DFT results

1. the reaction NbH(Cp)* → Nb(Cp)* + H* on Si-terminated NbSi2(10-12): rev-vdW-DF2 Nb-H distance in the transition state (breaking bond) 2.56 Å, magnitude of the transition state's imaginary frequency (rigid slab) 471 cm-1, net Bader charge on the adsorbate in the transition state 0.16 e, zero-point correction to the forward barrier -0.07 eV